DFT results

1. the reaction BHOC(CH3)(CHC(CH3)(O))* → acac* + BH* on Ru(10-15), acac: acetylacetonate: optB88-vdW//rev-vdW-DF2 (remark: not checked against measurements) reaction energy with each species adsorbed separately -0.10 eV